Calculated properties

compound & symmetry & functional & remark & theoretical band gap [eV] \\
\hline
Ca3Au14Bi & P3m1 & r2SCAN & - & 0.0 \\
scheelite-type SmAsO4 & - & HSE06 & 4f levels left out & 6.2 \\
AgPdRhF6 & P42nm & r2SCAN & - & 0.6 \\
RaPdO3 & P63/mmc & HSE06 & - & 3.0 \\
RuRh2Al8 & Immm & r2SCAN & - & 0.0 \\
U(BH4)4 & Cmcm & HSE06 & - & 3.0 \\
SrGaAtO6 & P-31c & HSE06 & - & 2.9 \\
SrSbTeO6 & P-31c & HSE06 & - & 0.9 \\
ZnMnGa4S8 & P-4 & HSE06 & - & 3.4 \\
K4CaPu3O8 & R-3m & HSE06 & - & 0.0 \\
SnV2O7 & Pa-3 & HSE06 & - & 4.3 \\
TmI3 & C2/m & HSE06 & 4f levels left out & 3.6 \\